First-principles data

HISS gives an O vacancy near the interface of SiO2 on both polar faces of 4H-SiC (1.2 Å into the amorphous SiO2 from interface 2, the C face, (000-1), of 4H-SiC against SiO2, total charge 0, reaction: Si-Si + H2O → Si-OH + H-Si) (remark: one path at one site in one model; not checked against measurements) a reaction energy (final less initial state) of -2.53 eV.